formula  symmetry  theory  remark  energy of mixing from Fe5Co3Ni2 and Fe5Co3Pd2 in the C2/m structure [meV/atom]
Fe5Co3NiPd  Cm  DFT-r2SCAN  doubtful: the cell and its end members may not have kept one structure  18.53